Q: What does DD-PBE0 on HSE06 geometries give for Al on Si's site next to S on Si's site in diamond cubic Si [Fd-3m] (charge 0, spin 1/2, about Cs symmetry, nucleus: Si with 4 Si at 2.35 to 2.36 Å, 3.65 Å from the atom with the most spin, mean of 2 alike) (remark: the isotropic part lacks core polarization)?
A: The isotropic ²⁹Si hyperfine coupling a is -30.0 MHz and the axial ²⁹Si hyperfine coupling b (A∥ = a + 2b) is -1.82 MHz.

Task: estimate the r2SCAN on HSE06 geometries result for a pair made of the H interstitial and substitutional Ge on the Si site in 4H-SiC (4H polytype, charge 0, spin 1/2, on the quasi-cubic site of Si, about Cs symmetry, nucleus: Si with 4 C at 1.89 to 1.91 Å and 1 H at 1.93 Å, 1.93 Å from the atom with the most spin) (remark: this charge is never the stable one; the isotropic part lacks core polarization).
Answer: isotropic ²⁹Si hyperfine coupling a -32.6 MHz and axial ²⁹Si hyperfine coupling b (A∥ = a + 2b) 1.11 MHz

Task: estimate the r2SCAN on HSE06 geometries result for antisite N on the Si sublattice in beta-Si3N4 [P63/m, #176] (charge +2, spin 1/2, about Cs symmetry, nucleus: Si with 4 N at 1.73 to 1.76 Å, 3.34 Å from the atom with the most spin, mean of 2 alike) (remark: the isotropic part lacks core polarization).
Answer: isotropic ²⁹Si hyperfine coupling a 2.83 MHz and axial ²⁹Si hyperfine coupling b (A∥ = a + 2b) -0.52 MHz

Q: What does PBEsol on HSE06 geometries give for a pair made of substitutional Ge on the Si site and substitutional C on the Si site in low quartz (SiO2) (charge +1, spin 1/2, about C1 symmetry, nucleus: Si with 4 O at 1.61 Å, 4.12 Å from the atom with the most spin) (remark: the isotropic part lacks core polarization)?
A: The isotropic ²⁹Si hyperfine coupling a is -0.35 MHz and the axial ²⁹Si hyperfine coupling b (A∥ = a + 2b) is -0.33 MHz.

Q: What does r2SCAN on HSE06 geometries give for a pair made of the H interstitial and antisite N on the O sublattice in Si2N2O [Cmc21, #36] (charge +1, spin 1/2, about Cs symmetry, nucleus: Si with 1 O at 1.62 Å and 3 N at 1.72 to 1.73 Å, 3.84 Å from the atom with the most spin, mean of 2 alike) (remark: the isotropic part lacks core polarization)?
A: The isotropic ²⁹Si hyperfine coupling a is 2.69 MHz and the axial ²⁹Si hyperfine coupling b (A∥ = a + 2b) is -0.24 MHz.